[HSE06 hybrid DFT] aluminum nitride (AlN), O_N–Zr_Al pair, charge -1, spin 1/2, about Cs symmetry, nucleus: N with 4 Al at 1.89 to 1.92 Å, 3.51 Å from the atom with the most spin, mean of 2 alike: atomic p spin population ρp (PAW sphere) = 0.008 electrons